Simulation summary

| Formula | Case | Theory | Remark | ⁷³Ge hyperfine principal value A_1 (ordered by increasing magnitude) [MHz] | Intermediate-magnitude principal value of the ⁷³Ge hyperfine tensor [MHz] | Germanium-73 hyperfine interaction along the principal axis of strongest coupling [MHz] |
|---|---|---|---|---|---|---|
| diamond-cubic germanium | pair made of Si at a substitutional site and N at a substitutional site, at the measured lattice, charge 0, spin 1/2, about Cs symmetry, nucleus: Ge with 4 Ge at 2.45 Å, 4.0 Å from the atom with the most spin, mean of 2 alike | HSE | the isotropic part lacks core polarization | -11.1 | -11.6 | -17.4 |